Computed values

As monovacancy near the interface of HfO2-capped, Ga-terminated GaAs(001), 7.6 Å into the GaAs from interface 1, the upper cation-terminated (001) face of GaAs against HfO2, at a site bonded to 4 Ga, Fermi level at the VBM of GaAs, against grey As | r²SCAN (remark: one site in one model; not checked against measurements) | formation energy (charge +3): 4.00 eV | formation energy (charge +2): 3.75 eV | formation energy (charge +1): 3.14 eV | formation energy (charge 0): 3.55 eV | formation energy (charge -1): 3.90 eV
HfZrO4 (space group Pc), zirconium vacancy complexed with the oxygen vacancy (V_Zr–V_O), 2Hf+1Zr-coordinated O site (mean 2.11 Å), net spin polarization 0 μB in the +2 charge state and 1 μB in the +1 charge state, +2 state taken in its metastable configuration | HSE (remark: a lower electronic state was found; one charge would lose its carrier to a band) | mass-weighted displacement ΔQ between the charge states (+2/+1): 5.21 amu^½ Å | largest displacement of an atom between the charge states (+2/+1): 0.98 Å
Ru in bcc Mo at the Σ = 3 symmetric tilt boundary, GB plane (111), rotation axis [1-10], solute on the Mo site 1.9 Å away from the interface plane, boundary area of 0.69 nm² per solute atom | r²SCAN (remark: this method missed its lab check) | segregation energy from a substitutional site in bulk Mo (negative if bound): -0.46 eV
gas-phase SiH2ClCH3 + Al(CH3)3 ligand-exchange product complex before dissociation into SiH2(CH3)2 and Al(CH3)2Cl, spin multiplicity 1 | ωB97X-D3(BJ) | Al-Cl distance (bond that the reaction forms): 2.14 Å | Al-Cl Mayer bond order (bond that the reaction forms): 1.03